First-principles data

r²SCAN+rVV10 predicts that the etch step CH3Cl(g) → CH3 (on 1 Ru) + Cl (on 1 Ru) (CH3Cl breaking its C-Cl bond) on bare (110) facet of RuO$_{2}$ (surface area of 1.18 nm² per cell) (remark: r2SCAN+rVV10's magnetism here may be an artefact) has a transition-state Bader charge of the reacting Ru atom of 1.79 e, a transition-state Bader charge of the reacting C atom of -0.10 e and a transition-state Bader charge of the reacting Cl atom of -0.31 e.